First-principles data

PdBaSbO6 (#149), point defect Pd_{i}^{0}, 27-atom host supercell, chemical potentials taken from the elemental phases by SevenNet-0 (machine-learned potential) (remark: doubtful) → defect formation enthalpy ΔHf -0.6 eV
Al2In3Sb5 (#8), point defect V_{Al}^{0}, 30-atom host supercell, chemical potentials taken from the elemental phases by SevenNet-0 (machine-learned potential) → defect formation enthalpy ΔHf 1.2 eV
SnPbZn2Rb4 (#38), point defect Pb_{Zn}^{0}, 32-atom host supercell, chemical potentials taken from the elemental phases by r2SCAN → defect formation enthalpy ΔHf 0.4 eV
NbTi3ZrN5 (#160), point defect V_{N}^{0} (site 2 of 5), 40-atom host supercell, chemical potentials taken from the elemental phases by r²SCAN+D3(BJ)-ATM (remark: doubtful: it includes the strain energy of another functional's geometry) → defect formation enthalpy ΔHf 3.1 eV